a-Pr2Zr2O7/GaN
functional: r2SCAN with hybrid band edges
remark: a learned potential made the glass; this method failed a lab check: barrier for electrons; 4f levels left out
conduction band offset (Pr2Zr2O7 relative to GaN): 1.675 eV

I-42d CdSnP2(110) on F-43m CuI(110)
functional: r2SCAN+rVV10
W_sep: 1.01 J/m2
closest atomic contact across the interface: 2.19 angstrom
interface dipole barrier: 0.13 eV

β-(AlxGa1−x)2O3 (x = 0.75)/β-AlGaO3 heterojunction, strained to β-Al0.75Ga1.25O3 (010)
functional: a dielectric-dependent hybrid + SOC
conduction band offset ΔEc (positive if lower in β-Al1.5Ga0.5O3): -0.404 eV
calculated energy gap of β-Al1.5Ga0.5O3: 6.861 eV
calculated energy gap of β-AlGaO3: 6.336 eV

GaP(110)/ZrC interface
functional: r2SCAN
interface energy: 0.91 J/m2